Computed values

Task: estimate the r2SCAN result for LaCu2Sn2 (P4/nmm).
Answer: avg. Bader charge (La) 1.51 e, avg. Bader charge (Cu) -0.42 e and avg. Bader charge (Sn) -0.33 e

Task: estimate the r2SCAN result for La3NiAg (C2/m).
Answer: magnetic moment per atom 0.2 μB per atom

Q: What does r²SCAN+rVV10 give for C13H9N3O4Se (P-1)?
A: The energy separation between the two highest valence bands is 0.01 eV.

Task: estimate the r2SCAN result for Sc4Ru2ZnSn (R-3m).
Answer: real part of the dielectric constant at a wavelength of 633 nm 6.3 and Im(ε) at 633 nm 14

Task: estimate the r2SCAN result for BaPd2Ag10 (Fmmm).
Answer: volume per atom 19 Å3/atom

Task: estimate the r2SCAN result for Mg3Ti2TaN6 (C2/m).
Answer: ratio of absorption cross-section to particle volume for a small sphere suspended in water at wavelengths of 400 to 700 nm 4.8 μm²/μm³ and ratio of absorption cross-section to particle volume for a small sphere suspended in water at wavelengths of 700 to 1350 nm 12 μm²/μm³

Q: What does r2SCAN give for Sr2AgSn (P4/mmm)?
A: The imaginary part of the interband dielectric function at 0.5 eV is 13, the imaginary part of the interband dielectric function at 0.75 eV is 29, the imaginary part of the interband dielectric function at 1 eV is 34, the imaginary part of the interband dielectric function at 1.25 eV is 27, the imaginary part of the interband dielectric function at 1.5 eV is 19 and the imaginary part of the interband dielectric function at 2 eV is 9.7.

Task: estimate the HSE06 result for Rb2La2TiS6 (C2/m).
Answer: theoretical E_g 2.5 eV

Q: What does r2SCAN give for BaPd3Ga2 (P6/mmm)?
A: The energy width ΔE of the hyperbolic window is 0.00 eV and the interband ε_2 averaged over 800–2500 nm is 25.

Q: What does r2SCAN give for LaAu2Ge2 (I4/mmm)?
A: The ⟨V_Bader⟩(La) is 22.4 Å^3, the ⟨V_Bader⟩(Au) is 22.7 Å^3 and the ⟨V_Bader⟩(Ge) is 18.5 Å^3.

Q: What does r2SCAN give for LaAgAu (Pmma)?
A: The energy width ΔE of the hyperbolic window is 0.00 eV and the interband ε_2 averaged over 800–2500 nm is 39.

Q: What does r²SCAN+rVV10 give for Pb3Po2Br2 (C2/m)?
A: The centroid of the occupied Br 4p PDOS (E_VBM = 0) is -3.20 eV.

Task: estimate the r2SCAN result for Ag8P (I4/mmm).
Answer: ⟨V_Bader⟩(Ag) 16.9 Å^3 and ⟨V_Bader⟩(P) 18.7 Å^3

Task: estimate the r²SCAN+rVV10 result for C7H4N3OTl (P-1).
Answer: in-plane conduction-band effective mass 3.0 m_0, electron density-of-states effective mass 2.7 m_0, effective density of states in the conduction band at room temperature 1.1e+20 cm⁻³, energy difference between the first and second conduction bands 0.16 eV, effective mass of holes 9.2 m_0 and in-plane hole effective mass 6.2 m_0

Task: estimate the r2SCAN result for MgPd2ZnAl2 (P-3m1).
Answer: volume per atom 15 Å3/atom

Task: estimate the r2SCAN result for SrIrAs (I41md).
Answer: reflectance (λ = 450 nm) 49 %, reflectance (λ = 550 nm) 49 %, reflectance (λ = 633 nm) 45 % and reflectance (λ = 650 nm) 45 %

Task: estimate the r2SCAN result for La2Pt4GeSb3 (P-4m2).
Answer: calculated density 11.2 g/cc

Task: estimate the r²SCAN+rVV10 result for C18H12CuN6S4 (P-1).
Answer: depth of the opposite-spin VBM below the overall VBM 0.24 eV and opposite-spin CBM relative to the overall CBM 0.62 eV

Task: estimate the r²SCAN+U result for ZnAl2VO6 (C2/c).
Answer: Zn 3d electron count per atom (filled states) 9.9, centroid of the occupied Zn 3d PDOS (E_VBM = 0) -5.54 eV, Al 3p electron count per atom (filled states) 0.7, centroid of the occupied Al 3p PDOS (E_VBM = 0) -5.03 eV, V 3d electron count per atom (filled states) 2.9 and centroid of the occupied V 3d PDOS (E_VBM = 0) -3.67 eV

Q: What does r²SCAN+U shifted to the HSE06 gap give for MnO(SeO4) (C2/c)?
A: The refractive index n (λ → ∞) is 2.31, the optical dielectric constant is 5.35, the refractive index n (λ = 589 nm) is 2.68, the Δn (long-wavelength limit) is 0.398, the birefringence (λ = 589 nm) is 0.630 and the direct absorption onset at α = 1 μm⁻¹ is 1.97 eV.

Task: estimate the r2SCAN result for La5ZnSn2 (I4/mcm).
Answer: elastic shear modulus 16.3 GPa, Young's modulus 43.2 GPa, Poisson coefficient 0.32, calculated density 6.57 g/cc, bulk modulus of elasticity 38.6 GPa and A_U 3.7

Q: What does r2SCAN give for ScNiZn4 (Pmma)?
A: The reflectance (λ = 450 nm) is 57 %, the reflectance (λ = 550 nm) is 53 %, the reflectance (λ = 633 nm) is 57 % and the reflectance (λ = 650 nm) is 59 %.

Task: estimate the r2SCAN result for Rh2AuGe4 (R-3m).
Answer: imaginary part of the interband dielectric function at 3 eV 14 and imaginary part of the interband dielectric function at 5 eV 8.3

Task: estimate the r2SCAN result for CaAg2GeS4 (I-42m).
Answer: electron eff. mass (ab plane) 0.20 m_0 and electron m* (∥ c) 0.45 m_0

Q: What does r²SCAN+rVV10 shifted to the HSE06 gap give for UAsSe4 (P2/m)?
A: The refractive index for 589 nm light polarised parallel to the a-axis is 3.28, the b-axis refractive index at 589 nm is 4.25 and the index of refraction along c at a wavelength of 589 nm is 4.51.

Task: estimate the r2SCAN result for CoNi3 (R-3m).
Answer: μ_Co 1.97 Bohr magnetons
In experiments on CoNi3 (Fm-3m), the ordered moment is 1.9 μB (for Co, neutron diffraction).

Q: What does r²SCAN with spin–orbit coupling give for SiTeCl (C2/m)?
A: The valence-band spin splitting is 0.00 meV, the spin-splitting coefficient α_VB is 0.00 eV Å, the conduction-band spin splitting is 0.00 meV and the spin-splitting coefficient α_CB is 0.00 eV Å.

Task: estimate the r2SCAN result for Nb4FeGe (P4/mcc).
Answer: avg. Bader charge (Nb) 0.59 e, avg. Bader charge (Fe) -1.18 e and avg. Bader charge (Ge) -1.18 e

Q: What does r2SCAN give for Sc2RuSn (P4/mmm)?
A: The bulk elastic modulus is 93 GPa.

Q: What does r²SCAN+U give for cubic PbVO3?
A: The imaginary part of the interband dielectric function at 0.5 eV is 3.3, the imaginary part of the interband dielectric function at 0.75 eV is 1.0, the imaginary part of the interband dielectric function at 1 eV is 0.33, the imaginary part of the interband dielectric function at 1.25 eV is 0.11, the imaginary part of the interband dielectric function at 1.5 eV is 0.06 and the imaginary part of the interband dielectric function at 2 eV is 1.7.

Task: estimate the r²SCAN+U+rVV10 result for AgCuF5 (C2/m).
Answer: EFG tensor eigenvalue V_zz for Ag -11.0 ×10²¹ V/m² and Ag-site field-gradient asymmetry parameter 0.27

Q: What does r²SCAN+rVV10 give for C14H15BrN2O4 (P21)?
A: The N 2p electron count per atom (filled states) is 3.2, the centroid of the occupied N 2p PDOS (E_VBM = 0) is -3.69 eV, the Br 4p electron count per atom (filled states) is 5.0 and the centroid of the occupied Br 4p PDOS (E_VBM = 0) is -2.08 eV.